Computed values

oxygen vacancy near the a-Al₂O₃/a-In₃GaZn₂O₈ interface, 4.2 Å into the amorphous In3GaZn2O8 from interface 2, at a site bonded to 3 In / TASK (remark: one site in one model; one charge is only metastable; the glass itself may hold the carrier; the defect moves or rebonds away from this site; not converged with the cell's size; a lower structure may be missing; the same calculation in HSE06 missed its lab check) / transition level above valence band of amorphous In3GaZn2O8 (+2/+1): 2.92 eV / transition level above valence band of amorphous In3GaZn2O8 (+2/0): 2.09 eV
aluminum on the indium site with added hydrogen near the interface of a-HfO₂ on a-In₃GaZn₂O₈, 1.5 Å into the amorphous In3GaZn2O8 from interface 1 / HISS (remark: one site in one model; a metastable level in HSE06; the same calculation in HSE06 missed its lab check) / transition level above valence band of amorphous In3GaZn2O8 (0/-1): 1.64 eV